First-principles data

| formula | symmetry | case | functional | result | lab value |
|---|---|---|---|---|---|
| orthorhombic LaYO3 | Ibca, #73 | (011) slab | DFT (r2SCAN) | surface energy per unit area 1.07 J m⁻² | - |
| CuSeO3 | P-1 | (010) surface | DFT (r2SCAN) | E_vac − E_VBM 6.29 eV | - |
| CF4 | C2/c | (11-2) surface | r2SCAN+D4 | surface energy per unit area 0.07 J m⁻² | - |
| Ta5GaB2 | I4/mcm | - | DFT (r2SCAN) | mean atomic volume 14.2 Å3/atom | - |
| rock salt LiH | - | - | DFT (r2SCAN) | ΔE for H2 release 1.87 eV per molecule; first-stage gravimetric H2 release capacity 12.68 % | - |
| monoclinic Fe8Co2Ge | C2/m, #12 | - | DFT (r2SCAN) | calculated density 8.17 g cm⁻³; decomposition energy (negative if stable) 53 meV/atom; cohesive energy 4.67 eV atom⁻¹; density of states at the Fermi level 0.49 per eV per atom | - |
| ZrNiSn half-Heusler | - | (210) slab, spin polarization neglected | DFT (r2SCAN) | surface energy per unit area 2.12 J m⁻² | - |
| monoclinic KNa3Mg4F12 | Pm, #6 | - | DFT (r2SCAN) | calculated density 3.10 g cm⁻³; decomposition energy (negative if stable) 17 meV/atom; cohesive energy 4.59 eV atom⁻¹ | - |
| cubic HfTi3N | Pm-3m, #221 | - | DFT (r2SCAN) | G-modulus 77 GPa; Young modulus 200 GPa | - |
| cubic Ta | Im-3m, #229 | - | DFT (r2SCAN) | calculated density 16.65 g cm⁻³; cohesive energy 7.96 eV atom⁻¹; density of states at the Fermi level 1.226 per eV per atom | density = 16.65 g/cm³ (initial density of shock-compression samples), cohesive energy = 8.1 eV per atom (0 K) |
| rhombohedral HgAsP | R3m, #160 | - | hybrid DFT (HSE06) | computed smallest valence-to-conduction band separation at the same k-point 1.57 eV | - |
| ScCuSn | P63mc | - | DFT (r2SCAN) | E_form -0.59 eV atom⁻¹ | - |